DFT-r2SCAN gives Zn3BeAlAsS4 in P21, no. 4 a shear elastic modulus of 41 GPa and a modulus of elasticity in tension of 105 GPa. DFT-r2SCAN gives CeCoC2 in Amm2, no. 38 a shear elastic modulus of 88 GPa and a modulus of elasticity in tension of 221 GPa. r²SCAN+rVV10 predicts that Ba2BiAlS5 in Pnma, no. 62 has an E_f of -1.68 eV atom⁻¹. DFT-r2SCAN gives Pt2AuSe6 in C2/m an average volume per atom of 21.8 Å^3/atom. DFT-r2SCAN predicts that TiPd3 in I4/mmm, no. 139 has a magnetization M of 0.00 Bohr magnetons per atom. DFT-r2SCAN gives Mn5Co2Rh2Au4Si in Cmmm, no. 65 an E_f of -0.33 eV atom⁻¹. DFT-HSE06 predicts that Zn5Al18O32 in P-42m, no. 111 has a magnetization M of 0.00 Bohr magnetons per atom. r²SCAN+rVV10 predicts that Sr3AsCl3 in Pm-3m, no. 221 has a shear elastic modulus of 24 GPa and a modulus of elasticity in tension of 58 GPa. DFT-r2SCAN gives the CuPS (010) surface in Pnma, no. 62 a work function Φ of 5.28 eV. DFT-r2SCAN gives the Nd5NSe4 (10-110) surface in R-3m, no. 166 (remark: on (1 0 −1 10), with the saddle 0.53 eV below the gas) an energy barrier for dissociating gaseous NH3 on the surface (r²SCAN) of 0.00 eV. DFT-r2SCAN predicts that the Ti8Os4Ir8Ge3Si5 (0001) surface in R3m, no. 160 (remark: may be polar) has a surface energy of 2.17 J/m². r²SCAN+rVV10 predicts that LaAsS in P4mm, no. 99 has a magnetization M of 0.00 Bohr magnetons per atom. DFT-r2SCAN gives Bi2NiO4 in P42/mbc a maximum magnetic moment on an individual atom of 1.63 μB, a magnetization of 0.00 T and an energy of the lowest non-ferromagnetic order relative to the ferromagnetic state of -12 meV per magnetic atom. DFT-PBEsol gives the Rh3In5Te2 (111) surface in I-43m, no. 217 a surface energy of 0.72 J/m². DFT-HSE06 gives half-Heusler LuPtSb in F-43m, no. 216 a calculated minimum direct energy gap of 0.42 eV and a calculated band gap with SOC of 0.21 eV. the study of doping limits (r²SCAN, against HSE06's band edges) predicts that Al2(CN2)3 in R-3c, no. 167 has a lowest Fermi level attainable by p-type doping, referenced to the VBM of 1.03 eV and an n-type Fermi-level limit below E_C of 0.47 eV.